First-principles data

crystal  symmetry  theory  result
Al2VO4(OH)3  C2/m, monoclinic  r2SCAN  electrons per atom (filled shells, Al 3p) 0.7; band centre from the valence band top (filled shells, Al 3p) -3.69 eV; electrons per atom (filled shells, V 3d) 2.9; band centre from the valence band top (filled shells, V 3d) -3.11 eV; electrons per atom (filled shells, O 2p) 5.0; band centre from the valence band top (filled shells, O 2p) -2.50 eV
La2ZnCoO6  R-3, rhombohedral  r2SCAN+U  field gradient Vzz (O) 9.45 ×10²¹ V/m²; field gradient's asymmetry (O) 0.21; quadrupole coupling size (O) 5.85 MHz; highest NQR line (O) 1.74 MHz
NdRh3Si2  Imma  r2SCAN  electrons per atom (filled shells, Nd 5d) 2.1; band centre from the Fermi level (filled shells, Nd 5d) -2.91 eV; electrons per atom (filled shells, Rh 4d) 8.4; band centre from the Fermi level (filled shells, Rh 4d) -3.07 eV; electrons per atom (filled shells, Si 3p) 2.7; band centre from the Fermi level (filled shells, Si 3p) -4.19 eV
CaYPtCu  F-43m, cubic  r2SCAN  unscreened plasma energy of free electrons 5.71 eV; lowest plasmon 10.71 eV; plasmonic quality −ε1/ε2 at 633 nm 0.44; sunlight absorbed by an opaque piece 38 %; daylight through a 10 nm film 49 %; mean interband ε2 from 800 to 2500 nm 18